Computed values

6H-SiC (P63mc) (started as P63mc) was studied in PBE+D4 (remark: doubtful: it includes the strain energy of another functional's geometry), where its E − E(P3m1) equals 0.25 meV/atom.